Simulation summary

According to PBEsol on rescaled r2SCAN geometries, Fᵢ in hexagonal ZrB₂ (#191) (at 1 bar F₂, assuming no compound formation) (remark: not checked against measurements) has a log10 of the solubility in F atoms per host atom (100 °C) of -44.6, a log10 of the solubility in F atoms per host atom (400 °C) of -26.9 and a log10 of the solubility in F atoms per host atom (800 °C) of -18.6.

According to r²SCAN, interstitial F in MoC (P-6m2) (under 1 bar of F2, if no compound forms) (remark: not checked against measurements) has a log10 of the solubility in F atoms per host atom (100 °C) of -32.6, a log10 of the solubility in F atoms per host atom (400 °C) of -20.0 and a log10 of the solubility in F atoms per host atom (800 °C) of -14.1.